{"compound": "TaPdPt2", "space_group": "Pmmn", "method": "r²SCAN", "formation energy [eV atom⁻¹]": -0.72}